{"compound": "Mg3BeN2O", "space_group": "P4/mmm, No. 123", "method": "HISS", "computed energy band gap [eV]": 3.15}
{"compound": "Hf6SnSi", "space_group": "Pm-3", "method": "MS-PBEl", "computed energy band gap [eV]": 0.00}
{"compound": "Al2Si4Se11", "space_group": "P-1", "method": "r2SCAN+D4", "computed energy band gap [eV]": 2.02}
{"compound": "ordered Mg0.25Hg0.5Zn0.25Te", "space_group": "R3m, No. 160", "method": "PBEsol+U", "remark": "doubtful: the gap is so narrow that the bands may be crossed or inverted", "computed energy band gap [eV]": 0.11}